Calculated properties

- anatase titanium dioxide, H interstitial complexed with Ti-site Y, charge +1, spin 1/2, about Cs symmetry, nucleus: Ti with 6 O at 1.83 to 2.13 Å, 2.13 Å from the atom with the most spin: r2SCAN on HSE06 geometries (remark: a lower, rearranged state exists; in a test radical the isotropic part was over 25% off the all-electron value) ⁴⁷Ti isotropic hyperfine coupling constant 3.90 MHz, axial component of the ⁴⁷Ti hyperfine tensor, (A∥ − a_iso)/2 -0.17 MHz
- tetragonal strontium titanate (I4/mcm, #140), O vacancy complexed with Ti-site Mg, charge +1, spin 1/2, on the O site with 4 Sr and 2 Ti at a mean 2.49 Å, about C1 symmetry, nucleus: Ti with 5 O at 1.76 to 1.95 Å, 1.94 Å from the atom with the most spin: PBEsol on HSE06 geometries (remark: this charge is never the stable one; some of the distortion may be the host's own) ⁴⁷Ti isotropic hyperfine coupling constant 3.86 MHz, axial component of the ⁴⁷Ti hyperfine tensor, (A∥ − a_iso)/2 0.08 MHz, ⁴⁷Ti quadrupolar coupling constant 41.6 MHz, spin density integrated over the atom's Voronoi cell -0.027 electrons